First-principles data

PBE+D3(BJ) predicts that trigonal GaAlPSb (P3m1, #156) ((0001)-plane biaxial strain: +3%) has an energy relative to the unstrained cell of 17.43 meV/atom and a mean in-plane stress, positive in tension of 3.625 GPa.